When FeSnAl intermetallic in I4mm is calculated with LDA, the density of states within about 0.2 eV of the Fermi energy is 0.401 states/eV per atom, the mean carrier speed at the Fermi energy is 3.445 10⁵ m/s, the spin polarisation in the vicinity of the Fermi level is -2.70 % and the highest spin magnetic moment among all atomic sites is 1.053 Bohr magnetons.

We ran HSE12s on Zr2CoNiSi2 in C2/m (+1.5% uniaxial strain along [100], other dimensions held) and found that its computed bandgap is 0.00 eV.

We ran r2SCAN on beta-Mo₂N ([110] axis strained uniaxially by +2.4%) and found that its average Poisson strain is -0.727 %.

We ran PBEsol on Al2W2O7 in C2/m and found that its E_form is -2.01 eV per atom.